DFT results

monoclinic GaAlCu3Y2 (Cm) by DFT-PBEsol → density of states within about 0.4 eV of the Fermi level 0.572 states/eV per atom, shear modulus (Hill average) 41.38 GPa, Young's modulus (Hill average) 107.9 GPa, highest zone-centre vibration of the computed cell 313.6 cm⁻¹, energy of mixing from Y2Cu3Ga2 and Y2Cu3Al2 in the C2/m structure 3.357 meV/atom, Poisson's ratio (Hill average) 0.304